Calculated properties

DD-PBE0 on HSE06 geometries predicts that the (W_Hf–C_O) defect complex in monoclinic HfO2 (P21/c) (charge +1, spin 1/2, on the O site with 4 Hf at a mean 2.20 Å, about C1 symmetry, nucleus: O with 1 W at 1.96 Å and 2 Hf at 2.15 to 2.16 Å, 2.62 Å from the atom with the most spin) (remark: this charge is never the stable one) has an isotropic ¹⁷O hyperfine coupling a of -10.1 MHz, an axial ¹⁷O hyperfine coupling b (A∥ = a + 2b) of -5.14 MHz, a quadrupole coupling eQVzz/h of ¹⁷O of -3.13 MHz and a net spin on the atom (in its Voronoi cell) of 0.029 electrons.
r2SCAN+rVV10 gives a free-standing (110) film of 4 cation layers cut from α-PbO2-type (Pbcn) TiO2 (indexed on a 4.5 × 5.5 × 4.9 Å cell, with 2 HF taken up on each face per 35 Å² cell) (remark: not checked against measurements) a surface stress along the cell's 4.88 Å edge (positive if tensile) of -0.19 N/m, a surface stress perpendicular to the cell's 4.88 Å edge (positive if tensile) of -0.17 N/m and a magnitude of the shear surface stress along the cell's 4.88 Å edge of 0.00 N/m.